{"formula": "ordered PtSe1.5S0.5", "sg": "P-3m1", "xc": "rev-vdW-DF2", "electronic density of states near the Fermi level (within about 0.4 eV) [states/eV per atom]": 0.258, "formation energy referenced to the P-3m1 phases of PtS2 and PtSe2 [meV per atom]": 5.941}
{"formula": "AlAsO4", "sg": "Cmmm", "case": "(100) surface, 6.0 Å film", "xc": "HSE12", "E_vac − E_CBM [eV]": 8.1}
{"formula": "YHf4Co5", "sg": "P4/mmm", "case": "(110) surface, 8.9 Å film", "xc": "HSE12s", "remark": "doubtful: it includes the strain energy of another functional's geometry", "surface energy per unit area [J/m^2]": 2.0}
{"formula": "BaZn2", "sg": "Imma", "case": "(1 1 0) face, t_film = 8.4 Å", "xc": "r²SCAN", "work function [eV]": 2.6}